Computed values

| compound | symmetry | system | method | remark | result |
|---|---|---|---|---|---|
| polar orthorhombic (Pca21) ZrO2 with Nd on 6.25% of the cation sites and compensating vacancies on 1.56% of the O sites | - | (111) film with ε_xx = ε_yy = -2% in the film plane, one Zr30Nd2O63 SQS supercell, all polar units switched together via the tetragonal phase | DFT-PBEsol | the same calculation in r2SCAN+rVV10 missed its lab check; real films switch at far lower fields | intrinsic coercive field from the path's steepest slope (forward) 20.5 MV/cm; intrinsic coercive field from the path's steepest slope (backward) 8.7 MV/cm |
| Ge | - | Bi_Ge–P_Ge center, total magnetization (μB): 1 for q = +1, 0 for q = 0 | DFT-r2SCAN | one charge is never the lowest (negative U); it has rearranged away from the named sites | mass-weighted displacement ΔQ between the charge states (+1/0) 6.67 amu^½ Å; largest displacement of an atom between the charge states (+1/0) 0.79 Å |
| single interstitial Zn atom in a-Pd80Si20 | - | starting positions at the largest voids, after relaxation, mean over sites | RPBE on r2SCAN geometries | the same calculation in r2SCAN missed its lab check; a learned potential made the glass; single hops understate the barrier to diffusion | barrier of the easiest single hop 0.67 eV |
| α-cristobalite SiO2(101) with 4.9 single silanols per nm² | - | etch step (*O)SiF3 + HF(g) + NH3(g) → *OH + NH3(g) + SiF4(g) (HF breaking the last Si-O back bond, with NH3 as the proton's relay), 1.63 nm² cell | r2SCAN+rVV10 | not checked against measurements; a proton is already shared or passed in the adsorbed state | co-adsorption energy of both molecules before reaction (negative if bound) -1.87 eV |
| GaAs (110) surface, otherwise clean | - | reaction AsH2* + H* → AsH* + H2(g) (elimination from an adsorbed fragment; the group's H leaves with the other site's H, and its As atom bonds to that site) at two bonded surface atoms (Ga-AsH2 and As-H), periodic surface cell, 1.35 nm² | HSE06-D3(BJ)//r2SCAN+rVV10 | not checked against measurements | reaction energy (to the separated products) 0.72 eV |
| SiH2I adsorbed on Si-terminated NbSi2(10-12) precovered with 5.2 I per nm² | - | 1.53 nm² cell | RPBE//rev-vdW-DF2 | the same calculation in rev-vdW-DF2 missed its lab check on clean surfaces; the surface itself rearranges; an adsorbed state may be short-lived | formation energy (against SiH4(g), HI(g) and H2(g)) -0.55 eV |
| In on Al's site near the interface of amorphous Al2O3 on amorphous In3GaZn2O8 | - | 1.0 Å into the amorphous Al2O3 from interface 2, at a site bonded to 5 O, Fermi level at the VBM of amorphous In3GaZn2O8, against tetragonal In and fcc Al | DFT-HSE06 | one site in one model; a hybrid's energy for a metal is a doubtful reference; not checked against measurements | formation energy (charge 0) 3.34 eV |
| cubic ordered Ga0.875Al0.125As | F-43m, No. 216 | Na_Al, alloy with an ordered atomic arrangement | DFT-r2SCAN | the spin is unsure | unpaired electrons (charge 0) 2; unpaired electrons (charge -1) 1; unpaired electrons (charge -2) 0.0; local moment on the Na atom (charge 0, in its PAW sphere) 0.02 μB; local moment on the Na atom (charge -1, in its PAW sphere) 0.01 μB |
| the reaction cyclo[C(CH2CH3)(SiCl2)CHCHCHCH]* → (EtCp)* + SiCl2* on Co/Si-terminated CoSi2(110) | - | - | r2SCAN+rVV10//rev-vdW-DF2 | not checked against measurements | reaction energy (each species adsorbed separately) 0.12 eV |
| amorphous In-Ga oxide (In:Ga = 2:1) | - | Ga atom (bonded to 5 O; 3.91 Å from the defect) at an O vacancy holding one H (charge +1; as H on metal; the missing O was bonded to 2 In and 2 Ga; nearest metals Ga at 2.0 Å, In at 2.0 Å, In at 2.2 Å, Ga at 2.5 Å and Ga at 3.7 Å) | HSE06 on r2SCAN geometries | such values missed their lab check; a learned potential made the glass | quadrupole coupling C_Q of ⁷¹Ga 14.3 MHz |
| monoclinic HfO2 | P21/c | Ca on Hf's site next to S on O's site, charge +4, at a 3-fold site of O, C1 symmetry | HSE06 at r2SCAN's lattice | the structure may be metastable in r2SCAN | mean distance from S to 3 O neighbours (for the defect's S) 1.544 Å |
| orthorhombic Si2N2O | Cmc2_1, No. 36 | N_O–N_O center, charge +1, spin 1/2, about Cs symmetry, nucleus: N with 1 N at 1.37 Å and 2 Si at 1.84 Å, part of the defect and with the most spin | DFT-HSE06 | - | net p spin on the atom (in its PAW sphere) 0.331 electrons |
| bare Ti(0001) | - | O atom (bonded to 3 Ti of the surface; one of 2 alike) of reacted RuO4 (split into ORu (on Ti) and 3 × O (on Ti)), coverage 0.84 per nm² | RPBE ΔSCF on r2SCAN+rVV10 geometries | its lab check passed, but had no case like this; other products may be lower | core-level O 1s binding energy (from the Fermi level, calibrated to one measured line) 530.40 eV |
| amorphous In-Ga-Zn oxide (In:Ga:Zn = 3:2:1) | - | O atom (bonded to 2 In, 1 Ga and 1 Zn; 3.15 Å from the defect) at an O vacancy (charge 0; the missing O was bonded to 2 In and 2 Ga; nearest metals Ga at 1.7 Å, Ga at 1.8 Å, In at 2.0 Å, In at 2.4 Å and In at 3.5 Å) | LAK on r2SCAN geometries | such values missed their lab check; a learned potential made the glass; includes a lasting rearrangement of the glass | quadrupole coupling C_Q of ¹⁷O 2.71 MHz |
| hydroxylated (110) face of rutile SnO2 with 4.7 terminal OH and 4.7 bridging OH per nm² | - | reaction O-ZnMe* + H2O → O-Zn(OH)* + CH4 (co-reactant's ligand exchange; following O-H* + ZnMe2 → O-ZnMe* + CH4; the grafted Zn is bonded to one O and one OH of the surface), periodic surface cell, 1.29 nm² | RPBE//r2SCAN+rVV10 | r2SCAN+rVV10 missed its lab check on barriers; other bonds change too; sensitive to the slab's thickness | reverse barrier (from the adsorbed products) 1.35 eV |
| CHOH(ads) → COH(ads) + H(ads) on Al-terminated NiAl(100) | - | - | harmonic transition-state theory on RPBE//rev-vdW-DF2 | - | log10 of the forward rate constant in s⁻¹ (200 °C) 1.5; log10 of the forward rate constant in s⁻¹ (300 °C) 3.7; log10 of the forward rate constant in s⁻¹ (400 °C) 5.2; log10 of the backward rate constant in s⁻¹ (300 °C, per site at unit coverages) 3.1 |
| InGaZnO4 (amorphous, low density, 5.24 g/cm³) | - | O atom (bonded to 3 In; to 4 In without the defect; 3.60 Å from the defect) at an O vacancy with one H 4.2 Å away (charge -1; as H on metal; the missing O was bonded to 2 In and 1 Zn; the metals nearest to the vacant site are In at 1.6 Å, In at 1.8 Å, Zn at 2.2 Å, Zn at 2.6 Å and In at 3.4 Å) | DFT-r2SCAN | not checked against measurements; a learned potential made the glass; metals trap two of the electrons, and in HSE06 such forms are almost never as stable as charge +1; without the cell's charged background, about 0.2 eV higher per unit of positive charge; with the core hole its sign may differ | initial-state O 1s binding-energy shift (relative to its element's mean in the defect-free film) -0.61 eV; initial-state O 1s binding-energy shift (relative to the same atom without the defect) -0.34 eV |
| MgZn3Se4 | P-43m | interstitial O, an ordered alloy | DFT-r2SCAN | the spin is unsure; a lower state may be missing | unpaired electrons (charge +1) 1; unpaired electrons (charge 0) 0.0; unpaired electrons (charge -2) 0.0; local moment on the O atom (charge +1, in its PAW sphere) 0.11 μB |
| cubic Nb | Im-3m, No. 229 | interstitial chromium diffusion | optB86b-vdW on r2SCAN geometries | not checked against measurements | solution energy at the highest saddle (against bulk Cr) 3.21 eV |
| 4H-SiC | - | Ga_Si–C_i center, 4H polytype, charge state 0, point group Cs | RPBE at r2SCAN's lattice | - | bond length C-C (at the defect) 1.297 Å |
| gas-phase dissociative ionization e⁻ + BMe2(dmp) → BMe2 + dmp⁺ (rearranged) + 2 e⁻ | - | dmp: 3-dimethylaminopropyl | PBE0-D3(BJ)//ωB97X-D3(BJ) | not checked against measurements | thermochemical threshold energy at 0 K 9.77 eV |
| cubic C | Fd-3m, No. 227 | Mo_C, charge 0, spin 1, about Td symmetry, nucleus: C with 4 C at 1.52 to 1.55 Å, 3.93 Å from the atom with the most spin, mean of 12 alike | r2SCAN on HSE06 geometries | - | net spin on the atom (in its Voronoi cell) 0.004 electrons |
| α-quartz GeO2 | P3_121, No. 152 | Hf_Ge–Si_Ge center, charge +1, spin 1/2, about C1 symmetry, nucleus: Ge with 4 O at 1.73 to 1.76 Å, 3.48 Å from the atom with the most spin | DFT-HSE06 | HSE06, which gave the structure, may spread the hole too far; the isotropic part lacks core polarization | isotropic ⁷³Ge hyperfine coupling a 3.06 MHz; axial ⁷³Ge hyperfine coupling b (A∥ = a + 2b) -0.10 MHz |
| cubic ordered Ga0.75Al0.25P | P-43m, No. 215 | Er_Al, ordered compound, μ_i set to the pure elements | r2SCAN with HSE06 band edges | the guest's 4f shell is frozen; not checked against measurements | formation energy with Fermi level in mid gap 0.26 eV; most stable charge with Fermi level in mid gap 0.00 e |
| amorphous phase of In-Ga-Zn-O with 3:1:1 cation stoichiometry | - | In atom (bonded to 5 O at 2.03 to 2.35 Å) (the lower in coupling of 2 such), quenched structure 7, no defects | LAK on r2SCAN geometries | such values missed their lab check, which had only other elements; a learned potential made the glass | quadrupole coupling C_Q of ¹¹⁵In -247 MHz |
| zircon-type HfSiO4 | - | Sb_Hf, total magnetization (μB): 0 for q = +1, 1 for q = 0 | DD-r2SCAN | one charge is never the lowest (negative U) | transition level above valence band (+1/0) 4.12 eV; transition level below conduction band (+1/0) 4.47 eV |
| amorphous phase of In-Ga-Zn-O with 1:1:2 cation stoichiometry | - | Ga atom (with a share of the trapped electrons; neighbours O at 1.86, 1.89 and 1.94 Å; nearest metal Ga at 2.48 Å; 1.39 Å from the defect) at an O vacancy with one H 2.1 Å away (charge -1; as H on metal; the missing O was bonded to 2 Ga and 1 Zn; the metals nearest to the vacant site are Ga at 1.4 Å, Ga at 1.4 Å, Zn at 2.1 Å, In at 3.1 Å and Zn at 3.1 Å) | DFT-r2SCAN | not checked against measurements; a learned potential made the glass; metals trap two of the electrons, and in HSE06 such forms are almost never as stable as charge +1; without the cell's charged background, about 0.2 eV higher per unit of positive charge; with the core hole its sign may differ | initial-state Ga 1s binding-energy shift (relative to its element's mean in the defect-free film) -0.13 eV; initial-state Ga 1s binding-energy shift (relative to the same atom without the defect) 0.16 eV |
| orthorhombic TiSi | Pnma, No. 62 | Zn_Ti, element-rich limits at μ_i = μ_i(pure element) or where a vacancy formation energy reaches zero, other compounds neglected | PBEsol on r2SCAN geometries | not checked against measurements | solution energy (Ti-rich, Zn from bulk Zn) 3.22 eV; solution energy (Si-rich, Zn from bulk Zn) 1.51 eV |
| CH2OH adsorbed on Ru(10-15) precovered with 1.2 dmbd per nm² | - | 1.69 nm² cell, dmbd: 2,3-dimethylbutadiene | r2SCAN+rVV10//rev-vdW-DF2 | the same calculation in rev-vdW-DF2 missed its lab check on clean surfaces | formation energy (against CH4(g), H2O(g) and H2(g)) 0.34 eV |
| gas-phase reaction Mo(cyclo[CH2CHCHCHCHCHCH])(CO)2 + Si(CH3)(OSiH3)3 → Mo(cyclo[CH2CHCHCHCHCHCH])(Si(OSiH3)3)(CH3)(CO)2 | - | second reactant: a molecular model of a methyl; surface modeled: a low-k organosilicate | ωB97M-V//ωB97X-D3(BJ) | not checked against measurements | activation enthalpy at 298 K (from separated reactants, singlet path) 11.4 kJ/mol |
| Si substituting for W in amorphous WN | - | mean across local environments, one per site | PBEsol on r2SCAN geometries | not checked against measurements; a learned potential made the glass; only 1 site gave a value; sites were chosen for an easy hop of the host's atom | binding energy to a neighbouring W vacancy (positive if they attract) -0.35 eV |
| Si(100)-(2×1), with one Cl on each dimer atom | - | N atom (in C4H11N; bonded to 2 H and C, and to Si of the surface; donating 2 H bonds to Cl) of reacted tBuNH2 (bonded to the surface, from which Cl came loose), coverage 0.85 per nm² | r2SCAN on r2SCAN+rVV10 geometries | other products may be lower | Bader charge of N (ground state) -1.44 e; Bader charge of N (with the core hole, counting its charge) -1.40 e; adsorbate's gain of Bader electrons with the core hole (which overstates the charge transfer) 0.26 |